When Rb3W2Cl9 [P63/mmc] is calculated with HSEsol, the magnetization M is 0.0 μ_B/atom.